Simulation summary

BEEF-vdW on rescaled rev-vdW-DF2 geometries run on Ga in place of one Al atom in the top plane of the Al(111) surface (remark: the same calculation in rev-vdW-DF2 missed its lab check on pure metals) finished: substitution energy (Ga taken from gaseous GaH3 minus 3/2 H2, Al returned to solid Al) = -1.50 eV, segregation energy (from the like site 4.7 Å deep, negative if this site is favored) = -0.31 eV
rev-vdW-DF2 run on N substituting for one Pt atom at a depth of 4.0 Å in Si-terminated PtSi(011), shortest axis b, longest axis c, nitrogen relaxes out of the lattice site (remark: this method missed its lab check on pure metals) finished: substitution energy (N taken from gaseous NH3 minus 3/2 H2, Pt returned to solid Pt) = 2.03 eV
BEEF-vdW on rescaled rev-vdW-DF2 geometries run on substitutional As at a top-layer Al site of the Al-terminated Al3Ta(110) surface (remark: the same calculation in rev-vdW-DF2 missed its lab check on pure metals) finished: substitution energy (As taken from gaseous AsH3 minus 3/2 H2, Al returned to solid Al) = -1.02 eV, segregation energy (from the like site 5.3 Å deep, negative if this site is favored) = -1.34 eV
RPBE on rescaled rev-vdW-DF2 geometries run on substitutional P at a top-layer Sc site of the Sc-terminated ScSi(010) surface, axes c < a < b, P relaxes off the site (remark: the same calculation in rev-vdW-DF2 missed its lab check on pure metals; run without spin, though it may be magnetic; metastable, as the impurity lies over 1 eV lower away from the site) finished: substitution energy (P taken from gaseous PH3 minus 3/2 H2, Sc returned to solid Sc) = 1.72 eV, segregation energy (from the like site 4.8 Å deep, negative if this site is favored) = -1.26 eV
RPBE on rescaled rev-vdW-DF2 geometries run on Rh(110) slab with a single Cl-for-Rh substitution at 1.2 Å depth, Cl moves off-site on relaxation (remark: the same calculation in rev-vdW-DF2 missed its lab check on pure metals) finished: substitution energy (Cl taken from gaseous HCl minus ½ H2, Rh returned to solid Rh) = 0.30 eV, segregation energy (from the like site 5.2 Å deep, negative if this site is favored) = -3.53 eV
RPBE on rescaled rev-vdW-DF2 geometries run on single Ir_Si defect in the first atomic layer of Ni/Si-terminated NiSi(111), shortest axis b, longest axis c, iridium relaxes out of the lattice site (remark: the same calculation in rev-vdW-DF2 missed its lab check on pure metals; a host atom moved far off its site) finished: substitution energy (Ir taken from solid Ir, Si returned to solid Si) = 0.88 eV, segregation energy (from the like site 4.9 Å deep, negative if this site is favored) = -1.03 eV
r2SCAN+rVV10 on rescaled rev-vdW-DF2 geometries run on Cu in place of one Co atom 1.9 Å below the ferromagnetic Co(0001) surface (remark: the same calculation in rev-vdW-DF2 missed its lab check on pure metals) finished: substitution energy (Cu taken from solid Cu, Co returned to ferromagnetic solid Co) = 0.58 eV, segregation energy (from the like site 4.0 Å deep, negative if this site is favored) = 0.10 eV
BEEF-vdW on rescaled rev-vdW-DF2 geometries run on one Sn atom filling a single Ni vacancy 0.2 Å beneath the Al/Ni-terminated (110) facet of NiAl, structural relaxation displaces tin from the site (remark: the same calculation in rev-vdW-DF2 missed its lab check on pure metals) finished: substitution energy (Sn taken from solid α-Sn, Ni returned to ferromagnetic solid Ni) = 0.34 eV, segregation energy (from the like site 4.2 Å deep, negative if this site is favored) = -3.33 eV
RPBE on rescaled rev-vdW-DF2 geometries run on one tin atom incorporated on the tungsten sublattice of tetragonal WSi2 at 5.1 Å below the silicon-terminated (112) face (remark: the same calculation in rev-vdW-DF2 missed its lab check on pure metals) finished: substitution energy (Sn taken from solid α-Sn, W returned to solid W) = 4.54 eV
RPBE on rescaled rev-vdW-DF2 geometries run on C_Mo defect 4.4 Å below the Mo(110) surface, structural relaxation displaces carbon from the site (remark: the same calculation in rev-vdW-DF2 missed its lab check on pure metals) finished: substitution energy (C taken from gaseous CH4 minus 2 H2, Mo returned to solid Mo) = 3.96 eV
rev-vdW-DF2 run on W_Cu in the outermost atomic layer of Cu(100) (remark: this method missed its lab check on pure metals) finished: substitution energy (W taken from solid W, Cu returned to solid Cu) = 3.24 eV, segregation energy (from the like site 5.4 Å deep, negative if this site is favored) = 1.22 eV
BEEF-vdW on rescaled rev-vdW-DF2 geometries run on one Ni atom filling a single Co vacancy 2.1 Å beneath the Al/Co-terminated (110) facet of CoAl (remark: the same calculation in rev-vdW-DF2 missed its lab check on pure metals) finished: substitution energy (Ni taken from ferromagnetic solid Ni, Co returned to ferromagnetic solid Co) = -0.22 eV, segregation energy (from the like site 4.1 Å deep, negative if this site is favored) = -0.19 eV